{"compound": "δ-MoN (20-21)", "space_group": "P63mc, No. 186", "method": "r²SCAN+rVV10", "surface energy σ [J/m^2]": 2.82}